- Li4Mg2Sn2SeS7 [P1]: PBE0 (remark: doubtful: it includes the strain energy of another functional's geometry) energy of mixing from Li2MgSnS4 and Li2MgSnSe4 in the Pc structure 0.630 meV/atom
- F1 H2 K2 Rb1 [I4/mmm], (001) facet, 8.4 Å slab: SevenNet-0 (machine-learned potential) surface energy 0.1 J/m²
- SbSeCl [P3m1], sheet, 4 layers: r²SCAN+D3(BJ) mean distance to the nearest neighbour 2.803 Å, height between the outermost atoms 21.77 Å, mean spacing of the layers 6.175 Å
- Mg2Ni3Si [R-3m], neutral Mg vacancy, 24-atom cell: SCAN density of states within about 0.4 eV of the Fermi level 0.475 states/eV per atom
- Mo1 O11 Ta2 W1 [R3m], free-standing 2D crystal, 1L: r²SCAN+rVV10 mean electron effective mass 0.63 electron masses
- Se8 Si1 Ta4 [F-43m], (001) facet, 5.2 Å slab: rVV10 (remark: doubtful: it includes the strain energy of another functional's geometry) surface energy 0.5 J/m²
- Pd1 Ta5 [P4/mmm], (110) facet, 4.6 Å slab: HSE06 (remark: doubtful: it includes the strain energy of another functional's geometry) surface energy 2.6 J/m²
- Ag1 Mg2 Sc3 [P4/mmm], V_Mg[0] center, 24-atom cell, chemical potentials of the pure elements: PBEsol formation energy 1.8 eV
- Ag2 Se1 [Pnma], (010) facet, 4.8 Å slab: PBEsol+D3(BJ) (remark: doubtful: it includes the strain energy of another functional's geometry) surface energy 1.0 J/m²
- Cu1 Ga2 La1 Pt4 [R-3m], (11-20) facet, 8.5 Å slab: r²SCAN mean distance to the nearest neighbour 2.598 Å, distance between the film's outermost nuclei 6.573 Å, shortest distance between two atoms 2.486 Å
- Ca1 Cs2 Se2 [C2/c], As_Se center, substitution level 1/12: HSE06 (remark: doubtful: two programs disagree under PBEsol) largest spin moment on one atom 0.564 μB
- As5 Ga1 In7 P3 [P1], V_As[0] center (site 3 of 5), 32-atom host supercell: HSE06 calculated widest gap near the Fermi level 0.625 eV, calculated gap between filled and empty levels 0.000 eV
- In4Al2NP5 [Pm], Sn substituting for P (site 4 of 5), 1 in 10: LDA (remark: doubtful: it includes the strain energy of another functional's geometry) substitution energy 1.9 eV
- Nb2WSi2 [P4/mbm], (101) surface, 9.3 Å film: r²SCAN surface energy 2.5 J/m²
- Al1 N1 O1 Zn1 [Pca21], (100) facet, 5.5 Å slab: HSEsol electron affinity 2.9 eV
- Cs2InCrCl6 [Fm-3m]: HSE06 (remark: not the ground state) net magnetic moment 0.3 μB per atom
- F6 Li2 Ti1 [P-31m], O_F center, with 16.7% oxygen: DSH calculated gap between filled and empty levels 7.112 eV, net spin moment of the cell 1 μB, largest spin moment on one atom 0.792 μB
- strontium scandate [Fd$\bar{3}$m, no. 227], substitutional Hg impurity at the Sc site, 1 out of 8: HSE06 calculated widest gap near the Fermi level 2.243 eV, calculated gap between filled and empty levels 1.196 eV, net spin moment of the cell 1 μB, largest spin moment on one atom 0.222 μB
- Fe1 Ga1 Ir1 Ti1 [F-43m], Ru_Ir center, substitution level 1/8: r²SCAN+rVV10 (remark: doubtful: it includes the strain energy of another functional's geometry) substitution energy 0.5 eV
- Rb4IrO4 [I4/m], (100) surface, 12.2 Å film: HLE16 (remark: not the ground state) largest spin moment on one atom 1.602 μB
- Hf1 Pt2 S1 Se5 [P3m1], Te_Se center (site 5 of 5), substitution level 1/20: r²SCAN+D3(BJ) substitution energy 1.0 eV
- C3 N1 Ti2 Zr2 [R-3m], (11-20) facet, 7.9 Å slab: PET-OMAD-S (machine-learned potential) surface energy 3.2 J/m²
- Ti2ZnN MAX phase, Hg_Zn center, with 25% mercury: PBEsol density of states within about 0.4 eV of the Fermi level 0.537 states/eV per atom
- Se1 Te1 Tl1 Y1 [P-6m2], (11-20) facet, 4.2 Å slab: HSE06 electron affinity 2.9 eV
- Al1 As3 In2 [P63mc], Cd_In center (site 1 of 2), substitution level 1/16: LDA (remark: doubtful) net spin moment of the cell 0.000 μB, largest spin moment on one atom 0.000 μB
- Ac2 Mn1 O6 Zn1 [C2/m], Mn_Ac[0] center, 30-atom host supercell: PBEsol net spin moment of the cell 13 μB, largest spin moment on one atom 3.296 μB
- In5 La1 Rh6 [Cmmm], (010) facet, 6.8 Å slab: HSE06 (remark: doubtful) density of states within about 0.2 eV of the Fermi level 0.538 states/eV per atom
- Ag1 Br4 H2 Rb1 [I222], (010) facet, 4.0 Å slab: LDA (remark: doubtful: it includes the strain energy of another functional's geometry) surface energy 0.1 J/m²
- In5 Nb2 [P4/mbm], (100) facet, 10.0 Å slab: rev-vdW-DF2 work function 4.4 eV
- Ba1 Si2 [P6/mmm], (10-11) facet, 11.6 Å slab: HSE06 (remark: doubtful) density of states within about 0.2 eV of the Fermi level 0.346 states/eV per atom
- Ag1 Au1 Ba1 Se4 Sn1 [C2], V_Ag[0] center, 32-atom cell, chemical potentials of the pure elements: r²SCAN formation energy 0.6 eV
- Au1 Ga1 Zn2, (110)-oriented slab, ~7 Å thick, outermost Au replaced by Ag: PBEsol density of states within about 0.2 eV of the Fermi level 0.287 states/eV per atom